Simulation summary

La₂Pd₂Ge₃ [Cmcm] | r2SCAN meta-GGA | formation energy -0.92 eV atom⁻¹
YZrN₂ [R3̄m] | r2SCAN meta-GGA | shear modulus μ 156 GPa | E 378 GPa | negative ratio of transverse to axial strain 0.21 | volumetric mass density 6.57 g/cm^3 | K 216 GPa | universal anisotropy 0.04